First-principles data

Task: estimate the vdW-DF-cx result for a MgLa₂Y(100) slab (I4̄m2) (9.9 Å film).
Answer: D(E) averaged from about 0.2 eV below to about 0.2 eV above EF 1.616 states/eV per atom

Q: What does MS0 give for the (11-20) surface of Zr2C (R-3m) (6.6 Å film)?
A: The D(E) averaged from about 0.2 eV below to about 0.2 eV above EF is 0.893 states/eV per atom.

Task: estimate the DFT-PBEsol result for a (100) film of SrMgAg5 (about 7 Å thick, with Li for the outermost Ag).
Answer: D(E) averaged from about 0.2 eV below to about 0.2 eV above EF 0.535 states/eV per atom

Q: What does optPBE-vdW give for Ta3V2C5 (I4/mmm)?
A: The D(E) averaged from about 0.2 eV below to about 0.2 eV above EF is 0.512 states/eV per atom.

Q: What does DFT-PBEsol give for ruthenium metal (Ru) (Fm3̄m)?
A: The D(E) averaged from about 0.2 eV below to about 0.2 eV above EF is 1.048 states/eV per atom and the average vF is 6.946 10⁵ m/s.

Q: What does DFT-r2SCAN give for BaLaPd₂P₂ (P3̄m1)?
A: The D(E) averaged from about 0.2 eV below to about 0.2 eV above EF is 0.245 states/eV per atom.

Task: estimate the DFT-r2SCAN result for a slab cut parallel to the (112̄0) plane of SrAu₂Ga₂Sn (about 9 Å thick, with Ag for the outermost Au) (remark: doubtful).
Answer: D(E) averaged from about 0.2 eV below to about 0.2 eV above EF 0.356 states/eV per atom

Q: What does DFT-PBEsol give for the (001) surface of BaPdZn2 (Cmcm) (7.6 Å film)?
A: The D(E) averaged from about 0.2 eV below to about 0.2 eV above EF is 0.452 states/eV per atom.

Q: What does DFT-r2SCAN give for NbWMo3 (I4mm)?
A: The D(E) averaged from about 0.2 eV below to about 0.2 eV above EF is 0.426 states/eV per atom.

Task: estimate the DFT-r2SCAN result for a Pt₃Bi₄Te₂(101̄0) slab (P31m) (18.3 Å film).
Answer: D(E) averaged from about 0.2 eV below to about 0.2 eV above EF 0.426 states/eV per atom

Task: estimate the DFT-r2SCAN result for Ir₅Pd (P3̄m1).
Answer: D(E) averaged from about 0.2 eV below to about 0.2 eV above EF 0.989 states/eV per atom

Q: What does DFT-PBEsol give for In₂Sn₇ (P3̄1m)?
A: The D(E) averaged from about 0.2 eV below to about 0.2 eV above EF is 0.459 states/eV per atom.

Task: estimate the DFT-r2SCAN result for a NbMoAl₆(010) slab (C2/m) (3.9 Å film).
Answer: D(E) averaged from about 0.2 eV below to about 0.2 eV above EF 0.590 states/eV per atom, spin polarisation near the Fermi level 2.21 % and maximum atom-resolved spin moment 0.087 μB

Q: What does DFT-HSE06 give for a Be₂Hf(112̄0) slab (P6/mmm) (5.7 Å film)?
A: The D(E) averaged from about 0.2 eV below to about 0.2 eV above EF is 0.475 states/eV per atom.

Task: estimate the DFT-HSE06 result for an Au₄Cu₄Ge(001) slab (I4/mmm) (3.8 Å film) (remark: doubtful).
Answer: D(E) averaged from about 0.2 eV below to about 0.2 eV above EF 0.416 states/eV per atom

Q: What does MS-B86bl give for the (110) surface of Zr4N (Cmce) (8.4 Å film)?
A: The D(E) averaged from about 0.2 eV below to about 0.2 eV above EF is 1.091 states/eV per atom.

Q: What does DFT-HSE06 give for La6GaSb2 (P-62m)?
A: The D(E) averaged from about 0.2 eV below to about 0.2 eV above EF is 0.957 states/eV per atom.

Q: What does BEEF-vdW give for LaRuNiAs₂ (P4/nmm)?
A: The D(E) averaged from about 0.2 eV below to about 0.2 eV above EF is 0.604 states/eV per atom.

Q: What does DFT-r2SCAN give for a CsCl-type PtAl(110) slab (4.3 Å film)?
A: The D(E) averaged from about 0.2 eV below to about 0.2 eV above EF is 0.549 states/eV per atom.

Task: estimate the DFT-HSE06 result for the (101) surface of Zr5Ga3 (I4/mcm) (4.8 Å film).
Answer: D(E) averaged from about 0.2 eV below to about 0.2 eV above EF 0.648 states/eV per atom

Task: estimate the DFT-HSE06 result for TiCo (Pnma).
Answer: D(E) averaged from about 0.2 eV below to about 0.2 eV above EF 0.621 states/eV per atom

Task: estimate the DFT (LDA) result for an Au₄Cu(101) slab (I4/mmm) (5.7 Å film).
Answer: D(E) averaged from about 0.2 eV below to about 0.2 eV above EF 0.279 states/eV per atom

Task: estimate the r²SCAN+SOC result for Pd₇SnGe₂ (I4/mmm).
Answer: D(E) averaged from about 0.2 eV below to about 0.2 eV above EF 0.350 states/eV per atom

Q: What does DFT-HSE06 give for Nb₅S₄ (I4/m)?
A: The D(E) averaged from about 0.2 eV below to about 0.2 eV above EF is 0.401 states/eV per atom.

Task: estimate the DFT (LDA) result for the (0001) surface of Pt3Te8 (R-3) (3.6 Å film) (remark: doubtful).
Answer: D(E) averaged from about 0.2 eV below to about 0.2 eV above EF 0.405 states/eV per atom

Q: What does DFT-r2SCAN give for a La₄AsTe₃(101̄0) slab (R3̄m) (3.8 Å film)?
A: The D(E) averaged from about 0.2 eV below to about 0.2 eV above EF is 0.924 states/eV per atom.

Q: What does DFT-PBEsol give for a slab cut parallel to the (001) plane of CaLaSi₂ (about 13 Å thick (on the ordered crystal's own axes), with Ga for the outermost Si)?
A: The D(E) averaged from about 0.2 eV below to about 0.2 eV above EF is 0.654 states/eV per atom.

Q: What does PBEsol+SOC give for a (001) film of VMo (about 12 Å thick ({100} on the underlying cubic axes), with Cr for the outermost Mo) (remark: doubtful)?
A: The D(E) averaged from about 0.2 eV below to about 0.2 eV above EF is 0.986 states/eV per atom, the maximum atom-resolved spin moment is 2.061 μB and the largest magnitude of the atomic orbital moment μL is 0.022 μB.

Q: What does vdW-DF-C09 give for a Mg₄ZnGa(110) slab (P4/mmm) (11.5 Å film) (remark: doubtful)?
A: The D(E) averaged from about 0.2 eV below to about 0.2 eV above EF is 0.476 states/eV per atom.

Q: What does DFT-HSE06 give for a Ba₈Ca(110) slab (I4/mmm) (9.0 Å film)?
A: The D(E) averaged from about 0.2 eV below to about 0.2 eV above EF is 1.113 states/eV per atom.

Task: estimate the WC result for the (010) surface of Au2GaTe3 (Cc) (19.7 Å film).
Answer: D(E) averaged from about 0.2 eV below to about 0.2 eV above EF 0.468 states/eV per atom

Task: estimate the DFT-r2SCAN result for the (11-20) surface of Sc3Zr (P-6m2) (4.9 Å film).
Answer: D(E) averaged from about 0.2 eV below to about 0.2 eV above EF 1.372 states/eV per atom